{"formula": "clean (010)-oriented NiSi surface (Pnma convention, b shorter than a and c)", "case": "surface Si atom (bonded to 4 Ni and Si, and to Si of the adsorbate; 0.1 Å above the adsorbate-free surface's top heavy atom) beside intact adsorbed SiCl4, adsorbed at a surface density of 0.89 × 10¹⁴ per cm²", "xc": "r2SCAN on r2SCAN+rVV10 geometries", "remark": "the thin slab distorts; the surface is metastable, as it has a lower form; at best metastable, as a reacted form is lower", "initial-state Bader charge of Si (no core hole) [e]": 0.44, "Q_Bader of Si (final state, incl. core-hole charge) [e]": -0.60}